Computed values

- the reaction MoO(C6H6)* → MoO* + C6H6* on Mo(110): harmonic transition-state theory on rev-vdW-DF2 (remark: this method missed its lab check on barriers; the saddle has no imaginary mode on a rigid slab) decadic logarithm of the forward rate coefficient in s⁻¹ at 200 °C 6.1, decadic logarithm of the forward rate coefficient in s⁻¹ at 300 °C 7.3, decadic logarithm of the forward rate coefficient in s⁻¹ at 400 °C 8.1, log10 of the backward rate constant in site⁻¹ s⁻¹ at 300 °C and unit coverages 9.7
- the reaction RuH2(PF3)* → RuH(PF3)* + H* on Ru(0001): harmonic transition-state theory on optB88-vdW//rev-vdW-DF2 (remark: the same calculation in rev-vdW-DF2 missed its lab check on barriers; the barrier may be too low, as DFT didn't follow the whole path) decadic logarithm of the forward rate coefficient in s⁻¹ at 200 °C 12.0, decadic logarithm of the forward rate coefficient in s⁻¹ at 300 °C 12.2, decadic logarithm of the forward rate coefficient in s⁻¹ at 400 °C 12.3